We ran harmonic transition-state theory on rev-vdW-DF2 on the reaction CoCp2* → Co(Cp)* + (Cp)* on Co/Si-terminated CoSi(100) precovered with 14.1 Si per nm² (slab area 1.56 × 10⁻¹⁴ cm² per cell) (remark: this method missed its lab check on clean surfaces' barriers; DFT didn't follow the whole path; may be too fast, as any rise to the separated fragments isn't counted) and found that its decadic logarithm of the forward rate coefficient in s⁻¹ at 200 °C is -1.0, its decadic logarithm of the forward rate coefficient in s⁻¹ at 300 °C is 1.4, its decadic logarithm of the forward rate coefficient in s⁻¹ at 400 °C is 3.2 and its log10 of the probability of reaction per surface impingement from the gas at 300 °C is -7.2.

When the surface reaction CH3OH_ads → CH3O_ads + H_ads on Ir(111) with 2.9 × 10¹⁴ cm⁻² of preadsorbed CH2CHCH2 (slab area 1.03 × 10⁻¹⁴ cm² per cell) is calculated with RPBE//rev-vdW-DF2 (remark: any barrier to entering the layer is left out), the transition-state energy referenced to the vapour-phase reactant is 1.09 eV.

When the Ta(Hf)–N(O) complex in baddeleyite-type hafnium dioxide (3-fold Hf-coordinated O site, mean distance 2.08 Å, total magnetic moment 1 μB for q = +3 and 0 μB for q = +2, metastable configuration for q = +3) is calculated with HISS + one-dimensional multiphonon theory with HSE06 coupling (remark: one charge is never the lowest (negative U); the pair isn't bound at some charges; the host also self-traps holes; the repulsion is overstated; such values missed their lab check badly, and real capture can be far faster), the direct nonradiative multiphonon hole capture cross section at T = 300 K, initial charge state +2 is 1.8e-20 cm².

We ran LAK on r2SCAN geometries on an In atom (bonded to 5 O; 3.36 Å from the defect) at interstitial H (charge +1; as a hydroxyl; nearest metals Zn at 2.5 Å, In at 2.7 Å, In at 2.8 Å, In at 2.8 Å and In at 3.4 Å) in a-In–Ga–Zn–O with cation ratio In:Ga:Zn = 10:1:1 (remark: such values missed their lab check, which had only other elements; a learned potential made the glass) and found that its C_Q (e²qQ/h) of ¹¹⁵In is 236 MHz.

When the gas-phase protolysis SiH(N(CH3)2)(OCH3)2 + CH3OH → Si(N(CH3)2)(OCH3)3 + H2 is calculated with transition-state theory with Eckart tunneling on ωB97M-V//ωB97X-D3(BJ) (remark: this method missed its lab check on rates), the log10 rate constant (cm3 molecule-1 s-1, 100 °C, high-P limit) is -29.9, the log10 rate constant (cm3 molecule-1 s-1, 200 °C, high-P limit) is -26.9, the log10 rate constant (cm3 molecule-1 s-1, 300 °C, high-P limit) is -24.9 and the log10 rate constant (cm3 molecule-1 s-1, 400 °C, high-P limit) is -23.4.

We ran HSE06 ΔSCF on r2SCAN+rVV10 geometries on a Cl atom (bonded to Mo) of intact adsorbed MoO2Cl2 on pristine Si0.5Ge0.5(100) with buckled dimers in a p(2×2) arrangement (adsorbate coverage of 0.82 per nm²) (remark: its lab check passed, but had no case like this; one random arrangement of the alloy; at best metastable, as a reacted form is lower; less sure, as electrons probably drifted into a level that the hole pulls down) and found that its Cl 2p3/2 binding energy (referenced to the vacuum level of the adsorbate-free surface, calibrated to one measured line) is 203.38 eV.

When the point defect Au(Cd) in cadmium(II) telluride (CdTe) (charge -1, atom: Te with 1 Au at 2.75 Å and 3 Cd at 2.81 Å, 2.7 Å from the defect) is calculated with r2SCAN ΔSCF (remark: such values missed their lab check, which had only other elements), the change in tellurium 3d binding energy from its perfect-crystal value is -0.41 eV, the initial-state term of ΔEB(Te 3d) (defective minus perfect crystal) is -0.34 eV and the final-state contribution to the Te 3d core-level shift relative to the perfect crystal is -0.07 eV.

When the gas-phase ligand exchange MoOCl3 + Al(N(CH3)2)3 → MoO(N(CH3)2)Cl2 + Al(N(CH3)2)2Cl is calculated with PW6B95-D3(BJ)//ωB97X-D3(BJ) (remark: not checked against measurements), the enthalpy of reaction at 298 K is -83.8 kJ/mol.

When the cleavage of the Ge–Si bond by aqueous OH⁻ in the Ge(OH)F2-SiH3 cluster model of SiGe (1 M etchant, 3 more waters treated explicitly, associative channel) is calculated with ωB97M-V/C-PCM//B3LYP-D4 (remark: this method missed its lab check), the complexation free energy at 25 °C (reactant complex minus separated reactants) is -13.9 kJ/mol, the G_rel of the Ge–O bond-forming, H-transfer transition state TS1 (25 °C, zero at separated reactants) is -1.2 kJ/mol, the ΔG(separated reactants → intermediate adduct) at 25 °C is -65.0 kJ/mol, the ΔG‡ of the second TS (Ge–Si scission with H transfer, 25 °C) measured from the separated reactants is 80.6 kJ/mol and the product-complex free energy at 25 °C, referenced to the free reactants is -91.2 kJ/mol.

When atomic H on the Al-terminated NiAl(100) surface (the most weakly bound atom of an adsorbed layer of 10.6 H atoms/nm² (7 per cell), with the others left on the surface, most stable site) is calculated with rev-vdW-DF2, the wavenumber ν̃ of the lowest of three localised hydrogen vibrations in a static lattice is 366 1/cm, the H local vibrational mode (LVM) frequency, middle of three, host frozen is 456 1/cm and the ν_max(H) (highest of 3 modes, fixed host) is 1780 1/cm.

We ran transition-state theory on r2SCAN+rVV10 on the reaction As-Se + H2 → As-H + H-Se of one molecule with one As-Se bond in As2Se3 in non-crystalline form (one bond selected for low ETS, r = 2.67 Å, CN(attacked As) = 3 Se, CN(leaving Se) = 2 As, θ(As–Se–As) = 108°) (remark: not checked against measurements; a learned potential made the glass; no tunnelling or back reaction) and found that its log10(A/s⁻¹) at 25 °C (ZPE term included in A) is 12.8, its log10 of the rate constant in s⁻¹ from the pre-reaction complex at 400 °C is 5.7, its log10(r/s⁻¹) for the per-bond rate r at 400 °C and an equilibrium gas pressure of 1 bar is -2.5, its log10(A/s⁻¹) at 400 °C (ZPE term included in A) is 12.4, its log10 of the rate constant in s⁻¹ from the pre-reaction complex at 900 °C is 8.3 and its log10(r/s⁻¹) for the per-bond rate r at 900 °C and an equilibrium gas pressure of 1 bar is 1.5.

We ran DD-RSH-CAM on Bi on Mo's site in 2H-MoTe2 [P63/mmc] (remark: spin-orbit coupling matters here, and is left out; this method missed its lab check) and found that its (-1/-2) CTL above the VBM is 0.78 eV and its (-1/-2) CTL below the CBM is 0.36 eV.